{"compound": "L12 VPt3", "method": "vdW-DF-cx", "remark": "doubtful", "magnetic moment [μB/atom]": 0.31, "observed": "saturation moment per atom 0.0253 μB (Cu3Au type, atomically ordered)"}
{"compound": "cubic Mn8N (manganese nitride)", "space_group": "Fm-3m", "method": "PBEsol", "remark": "doubtful", "magnetic moment [μB/atom]": 0.03}
{"compound": "rhombohedral intermetallic YNiMnZn", "space_group": "R3m", "method": "PBEsol", "magnetic moment [μB/atom]": 0.77}
{"compound": "Rb2CuF5", "space_group": "P4/mmm", "method": "PBEsol", "remark": "not the ground state", "magnetic moment [μB/atom]": 0.12}
{"compound": "cubic intermetallic ScMnCuPt", "space_group": "F-43m", "method": "r²SCAN", "magnetic moment [μB/atom]": 1.08}
{"compound": "tetragonal intermetallic Sc3CoIn2", "space_group": "P4/mmm", "method": "WC", "magnetic moment [μB/atom]": 0.06}
{"compound": "tetragonal molybdenum dioxide", "system": "+1.2% shear strain between [110] and [001]", "method": "HSE06", "magnetic moment [μB/atom]": 0.67}
{"compound": "cubic intermetallic Cu3Co", "space_group": "Pm-3m", "method": "r²SCAN", "magnetic moment [μB/atom]": 0.43}
{"compound": "cubic intermetallic TaCoCu4", "space_group": "F-43m", "system": "on the lattice of TaIrCu4", "method": "r²SCAN", "remark": "doubtful: the cells may be in different spin or electronic states, so their differences needn't come from the stated change", "magnetic moment [μB/atom]": 0.13}
{"compound": "cubic intermetallic ZrIrCoAl", "space_group": "F-43m", "system": "-1.2% biaxial strain in the (001) plane", "method": "PBEsol", "magnetic moment [μB/atom]": 0.24}
{"compound": "Ti2Co", "space_group": "I4/mmm", "system": "at 8 GPa", "method": "rev-vdW-DF2", "magnetic moment [μB/atom]": 0.04}
{"compound": "NiGa2O4", "space_group": "P-3m1", "method": "HSE06", "magnetic moment [μB/atom]": 0.29}
{"compound": "tetragonal intermetallic CoPt4Ni", "space_group": "P4/mmm", "method": "PBEsol+SOC", "magnetic moment [μB/atom]": 0.60}
{"compound": "rhombohedral CaMnF6 (calcium manganese fluoride)", "space_group": "R-3m", "method": "HSE06", "magnetic moment [μB/atom]": 0.38}
{"compound": "D019 MoCo3", "method": "PBEsol", "magnetic moment [μB/atom]": 0.19}
{"compound": "orthorhombic intermetallic Zr6Cr3Ir2Au", "space_group": "Cmmm", "method": "AM05", "magnetic moment [μB/atom]": 0.21}